We ran HSE06 hybrid DFT on barium bismuthate (BaBiO3) (space group I4/m) and found that its calculated direct gap Eg^dir is 1.85 eV.
When NaAl2SbTe2 (space group I-4m2) is calculated with HSEsol, the calculated direct gap Eg^dir is 1.74 eV, the ρ is 3.92 g/cc and the energy above the lowest-energy combination of other phases is 45 meV/atom.
When calcium peroxide (CaO2) (space group Immm) is calculated with HSE06 hybrid DFT, the calculated direct gap Eg^dir is 4.66 eV.
When Na3NbO4 (space group I-42m) is calculated with r2SCAN meta-GGA, the calculated direct gap Eg^dir is 4.76 eV.
We ran HSE06 hybrid DFT on NaBaVO4 (space group Cmcm) and found that its calculated direct gap Eg^dir is 5.44 eV.
When the indium protactinium fluoride InPaF6 (space group R-3m) is calculated with r2SCAN meta-GGA, the calculated direct gap Eg^dir is 2.24 eV.
We ran HSE06 hybrid DFT on Cs2YbCl4 (space group I4/mmm) and found that its calculated direct gap Eg^dir is 2.77 eV.
We ran r2SCANh on the scandium aluminum oxide Sc3AlO6 (space group Ia-3) and found that its calculated direct gap Eg^dir is 4.58 eV and its ρ is 3.89 g/cc.
We ran HSE06 hybrid DFT on barium zinc fluoride (BaZnF4) (space group I41/a) and found that its calculated direct gap Eg^dir is 7.47 eV, its ρ is 4.56 g/cc and its energy above the lowest-energy combination of other phases is 11 meV/atom.
When MgMnO2(OH)2 (space group C2/c) is calculated with DFT (PBE), the calculated direct gap Eg^dir is 2.11 eV.
We ran HSE06 hybrid DFT on the lithium terbium oxide LiTbO2 (space group C2/m) (remark: 4f levels left out) and found that its calculated direct gap Eg^dir is 5.89 eV.
We ran HSEsol on the rubidium sodium cadmium telluride RbNaCdTe2 (space group Cccm) and found that its calculated direct gap Eg^dir is 2.22 eV, its ρ is 4.51 g/cc and its energy above the lowest-energy combination of other phases is 0 meV/atom.